First-principles data

At the r2SCAN+rVV10 level, a short-circuited RhAl(110)/Hf0.5Zr0.5O2(001)/RhAl(110) capacitor with a ferroelectric Pca2_1 film (8 cation planes thick, ordered alloy, CsCl-type RhAl strained to fit the film, abrupt single-domain model, polarization counted from cubic fluorite, polarized from bottom to top, with one O moved from the film's outermost layer into the electrode at the top interface, one per 79 Å², neutral cell, planes counted from the interface that the polarization points away from) (remark: not checked against measurements; an electrode reconstructed; the defect is spread over several sites) shows an average Bader charge of the cations in cation plane 1 of 2.51 e, an average Bader charge of the cations in cation plane 2 of 2.67 e, an average Bader charge of the cations in cation plane 3 of 2.67 e, an average Bader charge of the cations in cation plane 4 of 2.67 e, an average Bader charge of the cations in cation plane 5 of 2.67 e and an average Bader charge of the cations in cation plane 6 of 2.67 e. According to ωB97M-V/SMD//B3LYP-D4 with no outer waters, the solution-phase equilibrium H3SiO4⁻ + [Cu(H2O)6]²⁺ ⇌ [Cu(H3SiO4)(H2O)5]⁺ + H2O (solvent: water) (ligand, in any protonation state: silicate) (remark: this method missed its lab check; the method's mean absolute error on like measurements is 8.1 log units) has a log stability constant (log₁₀ K) at 25 °C of 12.2 and a standard reaction free energy ΔG° at 25 °C of -69.8 kJ/mol.